{"compound": "strontium calcium cadmium selenide (SrCa₄CdSe₆)", "space_group": "C2/m", "system": "ε_biax = -3.6% in the (010) plane, all other strains zero", "method": "r²SCAN", "lowest optical phonon at the zone centre (negative if imaginary) [cm⁻¹]": 61.75, "mean electronic relative permittivity": 5.628, "long-wavelength refractive index (mean over directions)": 2.372}
{"compound": "intermetallic Pt₅Au", "space_group": "P4/mmm", "system": "under biaxial strain of -1.2% in the (001) plane", "method": "EAM (force field)", "remark": "without LO-TO splitting", "highest zone-center phonon [cm⁻¹]": 147}
{"compound": "Au₂SiS₃", "space_group": "Cc", "method": "HSEsol+SOC", "calculated band gap [eV]": 2.37}
{"compound": "BaSrLa4Zn2O10", "space_group": "I422", "method": "r²SCAN", "density [g/cm³]": 6.552, "mean distance to the nearest neighbour [Å]": 2.201, "lattice constant a [Å]": 6.871, "lattice constant c [Å]": 11.50, "mean distance from Ba to its 10 nearest neighbours [Å]": 2.952, "mean distance from Sr to its 10 nearest neighbours [Å]": 2.901}